First-principles data

Q: What does at 0 K, r²SCAN give for Ta3Sb5O16 in P1?
A: The max. clamped EO coefficient r_ij is 5.02 pm/V, the clamped Pockels figure of merit n³r maximised over direction is 57.5 pm/V and the max. n³r^S/ε (ε parallel to the field) is 1.34 pm/V.

Q: What does at 0 K, r²SCAN give for LuYO2Cl2 in P4mm?
A: The max. clamped EO coefficient r_ij is 0.17 pm/V, the clamped Pockels figure of merit n³r maximised over direction is 1.3 pm/V and the max. n³r^S/ε (ε parallel to the field) is 0.12 pm/V.

Q: What does at 0 K, r²SCAN+rVV10 give for hexagonal CdTe?
A: The max. clamped EO coefficient r_ij is 6.10 pm/V, the maximum clamped electro-optic figure of merit n³r is 121.6 pm/V and the maximum clamped electro-optic figure of merit n³r/ε (ε along the field) is 11.69 pm/V.

Task: estimate the at 0 K, r²SCAN result for CsAu(IO3)4 in C2.
Answer: max. clamped EO coefficient r_ij 16.27 pm/V, maximum clamped electro-optic figure of merit n³r 109.7 pm/V and maximum clamped electro-optic figure of merit n³r/ε (ε along the field) 11.62 pm/V

Task: estimate the at 0 K, r²SCAN+rVV10 result for K3S3Cl in Ama2.
Answer: max. clamped EO coefficient r_ij 3.11 pm/V, maximum clamped electro-optic figure of merit n³r 17.1 pm/V and maximum clamped electro-optic figure of merit n³r/ε (ε along the field) 2.44 pm/V

Q: What does at 0 K, r²SCAN+rVV10 give for CaYAlO4 in I4mm?
A: The max. clamped EO coefficient r_ij is 2.70 pm/V, the clamped Pockels figure of merit n³r maximised over direction is 20.8 pm/V and the max. n³r^S/ε (ε parallel to the field) is 1.36 pm/V.

Task: estimate the at 0 K, r²SCAN result for Cd5(BO3)3F in Cm.
Answer: max. clamped EO coefficient r_ij 3.03 pm/V, clamped Pockels figure of merit n³r maximised over direction 20.0 pm/V and max. n³r^S/ε (ε parallel to the field) 1.72 pm/V

Q: What does at 0 K, r²SCAN+rVV10 give for AgWO3(OH)·H2O in P21?
A: The max. clamped EO coefficient r_ij is 22.85 pm/V, the clamped Pockels figure of merit n³r maximised over direction is 214.8 pm/V and the max. n³r^S/ε (ε parallel to the field) is 7.38 pm/V.

Q: What does at 0 K, r²SCAN+rVV10 give for AgInSiTe4 in I-4?
A: The max. clamped EO coefficient r_ij is 7.41 pm/V, the maximum clamped electro-optic figure of merit n³r is 221.3 pm/V and the maximum clamped electro-optic figure of merit n³r/ε (ε along the field) is 18.72 pm/V.

Task: estimate the at 0 K, r²SCAN+rVV10 result for cubic Na3SbSe4.
Answer: max. clamped EO coefficient r_ij 6.10 pm/V, maximum clamped electro-optic figure of merit n³r 77.8 pm/V and maximum clamped electro-optic figure of merit n³r/ε (ε along the field) 5.99 pm/V

Q: What does at 0 K, r²SCAN give for KAg2PS4 in I-42m?
A: The max. clamped EO coefficient r_ij is 4.93 pm/V, the clamped Pockels figure of merit n³r maximised over direction is 60.6 pm/V and the max. n³r^S/ε (ε parallel to the field) is 6.56 pm/V.

Q: What does at 0 K, the Pockels tensor give for NaZrTcH6 in P4/nmm?
A: The max. clamped EO coefficient r_ij is 0.00 pm/V, the maximum clamped electro-optic figure of merit n³r/ε (ε along the field) is 0.00 pm/V and the maximum clamped electro-optic figure of merit n³r is 0.00 pm/V.

Q: What does at 0 K, r²SCAN give for Ag2WO4 in P1?
A: The max. clamped EO coefficient r_ij is 19.17 pm/V, the clamped Pockels figure of merit n³r maximised over direction is 229.1 pm/V and the max. n³r^S/ε (ε parallel to the field) is 12.11 pm/V.

Q: What does at 0 K, r²SCAN give for K2NbO3(OH) in Cc?
A: The max. clamped EO coefficient r_ij is 59.44 pm/V, the clamped Pockels figure of merit n³r maximised over direction is 466.0 pm/V and the max. n³r^S/ε (ε parallel to the field) is 12.36 pm/V.

Q: What does at 0 K, the Pockels tensor give for CaTiOF4 in P21/c?
A: The max. clamped EO coefficient r_ij is 0.00 pm/V, the maximum clamped electro-optic figure of merit n³r/ε (ε along the field) is 0.00 pm/V and the maximum clamped electro-optic figure of merit n³r is 0.00 pm/V.

Q: What does at 0 K, r²SCAN give for KAlF4 in P-62m?
A: The max. clamped EO coefficient r_ij is 2.43 pm/V, the clamped Pockels figure of merit n³r maximised over direction is 6.2 pm/V and the max. n³r^S/ε (ε parallel to the field) is 0.62 pm/V.

Task: estimate the at 0 K, r²SCAN result for RaBaN2H2 in I41md.
Answer: max. clamped EO coefficient r_ij 13.35 pm/V, max. n³r^S/ε (ε parallel to the field) 6.19 pm/V and clamped Pockels figure of merit n³r maximised over direction 126.4 pm/V

Q: What does at 0 K, PBEsol give for KGeF3 in R3c?
A: The max. clamped EO coefficient r_ij is 3.38 pm/V, the maximum clamped electro-optic figure of merit n³r is 12.3 pm/V and the max. n³r^S/ε (ε parallel to the field) is 2.20 pm/V.

Task: estimate the at 0 K, PBE result for Ba2Ga2H9F in R3.
Answer: max. clamped EO coefficient r_ij 9.73 pm/V, maximum clamped electro-optic figure of merit n³r 71.9 pm/V and max. n³r^S/ε (ε parallel to the field) 3.35 pm/V

Q: What does at 0 K, r²SCAN+rVV10 give for Cd(OH)Cl in P63mc?
A: The max. clamped EO coefficient r_ij is 5.77 pm/V, the maximum clamped electro-optic figure of merit n³r is 33.8 pm/V and the maximum clamped electro-optic figure of merit n³r/ε (ε along the field) is 5.65 pm/V.

Q: What does at 0 K, r²SCAN+rVV10 give for GeS in P213?
A: The max. clamped EO coefficient r_ij is 0.36 pm/V, the clamped Pockels figure of merit n³r maximised over direction is 10.5 pm/V and the max. n³r^S/ε (ε parallel to the field) is 0.67 pm/V.

Q: What does at 0 K, the Pockels tensor give for Cd3O(OH)4 in P-3m1?
A: The max. clamped EO coefficient r_ij is 0.00 pm/V, the maximum clamped electro-optic figure of merit n³r/ε (ε along the field) is 0.00 pm/V and the maximum clamped electro-optic figure of merit n³r is 0.00 pm/V.

Q: What does at 0 K, r²SCAN give for Tl2Sr2(CO3)3 in I213?
A: The max. clamped EO coefficient r_ij is 3.36 pm/V, the maximum clamped electro-optic figure of merit n³r is 19.3 pm/V and the maximum clamped electro-optic figure of merit n³r/ε (ε along the field) is 1.60 pm/V.

Q: What does at 0 K, r²SCAN give for AlSb?
A: The max. clamped EO coefficient r_ij is 2.21 pm/V, the maximum clamped electro-optic figure of merit n³r is 71.9 pm/V and the maximum clamped electro-optic figure of merit n³r/ε (ε along the field) is 6.24 pm/V.

Task: estimate the at 0 K, the Pockels tensor result for Ca3Zr2TiO9 in P21/c.
Answer: max. clamped EO coefficient r_ij 0.00 pm/V, max. n³r^S/ε (ε parallel to the field) 0.00 pm/V and clamped Pockels figure of merit n³r maximised over direction 0.0 pm/V

Q: What does at 0 K, r²SCAN give for RbLiGe2I6 in R3?
A: The max. clamped EO coefficient r_ij is 27.85 pm/V, the maximum clamped electro-optic figure of merit n³r is 263.4 pm/V and the maximum clamped electro-optic figure of merit n³r/ε (ε along the field) is 26.86 pm/V.

Task: estimate the at 0 K, r²SCAN+rVV10 result for AgGaGeSe4 in I-4.
Answer: max. clamped EO coefficient r_ij 5.92 pm/V, maximum clamped electro-optic figure of merit n³r 116.2 pm/V and maximum clamped electro-optic figure of merit n³r/ε (ε along the field) 11.85 pm/V

Task: estimate the at 0 K, the Pockels tensor result for SrCaTi2O6 in Pbcm.
Answer: max. clamped EO coefficient r_ij 0.00 pm/V, max. n³r^S/ε (ε parallel to the field) 0.00 pm/V and clamped Pockels figure of merit n³r maximised over direction 0.0 pm/V

Task: estimate the at 0 K, r²SCAN result for Cd5Ti7SnO20 in P1.
Answer: max. clamped EO coefficient r_ij 33.78 pm/V, maximum clamped electro-optic figure of merit n³r 468.0 pm/V and maximum clamped electro-optic figure of merit n³r/ε (ε along the field) 8.10 pm/V

Q: What does at 0 K, r²SCAN give for AuAlGeSe4 in C2?
A: The max. clamped EO coefficient r_ij is 2.99 pm/V, the max. n³r^S/ε (ε parallel to the field) is 6.28 pm/V and the clamped Pockels figure of merit n³r maximised over direction is 38.1 pm/V.

Task: estimate the at 0 K, r²SCAN+rVV10 result for Ba6HfTi5O18 in Amm2.
Answer: max. clamped EO coefficient r_ij 40.03 pm/V, clamped Pockels figure of merit n³r maximised over direction 452.6 pm/V and max. n³r^S/ε (ε parallel to the field) 8.53 pm/V

Task: estimate the at 0 K, r²SCAN result for HgCdSiTe4 in P-421m.
Answer: max. clamped EO coefficient r_ij 10.78 pm/V, maximum clamped electro-optic figure of merit n³r 267.4 pm/V and max. n³r^S/ε (ε parallel to the field) 18.85 pm/V